| Crystal | Space group | Case | Functional | Remark | Result |
|---|---|---|---|---|---|
| Ga1 In1 Se1 Te1 | No. 160 | +0.5% biaxial strain in the (0001) plane | PET-OMAD-S+D3(BJ) (machine-learned potential) | - | lowest optical phonon at the zone centre (negative if imaginary) 29.41 cm⁻¹ |
| Ge1 Si1 | No. 156 | - | PBE | - | lowest optical phonon at the zone centre (negative if imaginary) 70.48 cm⁻¹ |
| SrSnO3 | Imma | -1.5% biaxial strain in the (001) plane | rigid-ion Morse (force field) | - | lowest optical phonon at the zone centre (negative if imaginary) 52.15 cm⁻¹ |
| In3Al | P4/mmm | - | PET-OMAD-S (machine-learned potential) | - | lowest optical phonon at the zone centre (negative if imaginary) 31.28 cm⁻¹ |
| Bi2O5 | Cmmm | - | MACE-MPA-0 (machine-learned potential) | - | lowest optical phonon at the zone centre (negative if imaginary) -76.68 cm⁻¹ |
| As1 Au1 Ca2 | No. 225 | -1.5% biaxial strain in the (110) plane | PBE | - | lowest optical phonon at the zone centre (negative if imaginary) 59.58 cm⁻¹ |
| Ba1 O6 Sb2 | No. 162 | -3.6% biaxial strain in the (11-20) plane | PBEsol | - | lowest optical phonon at the zone centre (negative if imaginary) 100.8 cm⁻¹; mean electronic relative permittivity 3.559; long-wavelength refractive index (mean over directions) 1.887 |
| Ge1 O3 S1 | No. 11 | - | SevenNet-l3i5 (machine-learned potential) | doubtful: it relaxed to a cell whose proportions differ from the given one's by over 8% | lowest optical phonon at the zone centre (negative if imaginary) 54.47 cm⁻¹ |
| C5 Ge1 Pb6 | No. 156 | - | SevenNet-0 (machine-learned potential) | - | lowest optical phonon at the zone centre (negative if imaginary) 13.07 cm⁻¹ |
| Cd2 Hg1 S2 Se1 | No. 156 | - | LDA | - | lowest optical phonon at the zone centre (negative if imaginary) 26.39 cm⁻¹ |
| Pb2ZrSnO6 | P4/mmm | - | PBE | - | lowest optical phonon at the zone centre (negative if imaginary) -113.2 cm⁻¹ |
| B1 VC | - | +2% biaxial strain in the (001) plane | PET-OMat-S (machine-learned potential) | - | lowest optical phonon at the zone centre (negative if imaginary) 502.3 cm⁻¹ |
| Au1 I1 | No. 138 | - | PBE+D3(BJ) | - | lowest optical phonon at the zone centre (negative if imaginary) 18.63 cm⁻¹; mean electronic relative permittivity 7.612; long-wavelength refractive index (mean over directions) 2.759 |
| wurtzite AlP | No. 186 | - | WC | - | lowest optical phonon at the zone centre (negative if imaginary) 98.55 cm⁻¹ |
| Ag1 Ti2 | No. 139 | +1.5% uniaxial strain along [110] | PET-OMat-S (machine-learned potential) | - | lowest optical phonon at the zone centre (negative if imaginary) 117.9 cm⁻¹ |
| In1 S1 Sb1 Te2 | No. 160 | - | PET-MAD-S 1.6+D3(BJ) (machine-learned potential) | - | lowest optical phonon at the zone centre (negative if imaginary) 29.81 cm⁻¹ |
| N2 Ru1 Zr1 | No. 166 | +3% uniaxial strain along [11-20] | SevenNet-0+D3(BJ) (machine-learned potential) | - | lowest optical phonon at the zone centre (negative if imaginary) -164.3 cm⁻¹ |
| Hf2SSe3 | P3m1 | - | PET-OMat-S+D3(BJ) (machine-learned potential) | - | lowest optical phonon at the zone centre (negative if imaginary) 25.74 cm⁻¹ |
| As1 In2 Sb1 | No. 115 | - | PBE | - | lowest optical phonon at the zone centre (negative if imaginary) 43.27 cm⁻¹ |
| Mo2 N6 V1 Zr3 | No. 156 | - | SevenNet-l3i5 (machine-learned potential) | - | lowest optical phonon at the zone centre (negative if imaginary) 49.31 cm⁻¹ |
| Ni2 Pr1 Si3 | No. 191 | - | PET-OMat-S (machine-learned potential) | - | lowest optical phonon at the zone centre (negative if imaginary) 130.8 cm⁻¹ |
| S1 Se1 W1 | - | sheet, -1.6% biaxial strain in its plane | PET-MAD-S 1.6 (machine-learned potential) | - | lowest optical phonon at the zone centre (negative if imaginary) 187.6 cm⁻¹ |
| Co4 Rh1 | No. 166 | - | PET-OMat-S (machine-learned potential) | - | lowest optical phonon at the zone centre (negative if imaginary) 81.61 cm⁻¹ |
| C1 N1 Th1 | No. 12 | +2% biaxial strain in the (100) plane | r2SCAN | - | lowest optical phonon at the zone centre (negative if imaginary) 93.03 cm⁻¹; mean electronic relative permittivity 6.497; long-wavelength refractive index (mean over directions) 2.549 |
| calcite LuBO3 | R-3c | - | PBEsol | - | lowest optical phonon at the zone centre (negative if imaginary) 97.51 cm⁻¹; mean electronic relative permittivity 3.518; long-wavelength refractive index (mean over directions) 1.875; birefringence (extraordinary less ordinary index) -0.093 |
| Al10 Co1 W1 | No. 148 | - | EAM (force field) | - | lowest optical phonon at the zone centre (negative if imaginary) 58.51 cm⁻¹ |
| Al1 In1 N2 | No. 156 | +1.5% biaxial strain in the (0001) plane, other dimensions held | PBE | - | lowest optical phonon at the zone centre (negative if imaginary) 147.5 cm⁻¹ |
| YGaO3 | R32 | on the lattice of YAlO3 | SevenNet-l3i5+D3(BJ) (machine-learned potential) | - | lowest optical phonon at the zone centre (negative if imaginary) 136.7 cm⁻¹ |
| 4H-Ge | - | - | PBE | - | lowest optical phonon at the zone centre (negative if imaginary) 49.58 cm⁻¹ |
| Br2 Pd1 | No. 15 | +1.2% shear strain between [001] and [010] | PBE+D3(BJ) | - | lowest optical phonon at the zone centre (negative if imaginary) 30.11 cm⁻¹ |
| Mo2 W1 | No. 69 | - | r2SCAN | - | lowest optical phonon at the zone centre (negative if imaginary) 131.5 cm⁻¹ |
| SnSi2Ge3 | Imm2 | -3% uniaxial strain along [010], other dimensions held | GFN1-xTB (tight binding) | - | lowest optical phonon at the zone centre (negative if imaginary) 45.17 cm⁻¹ |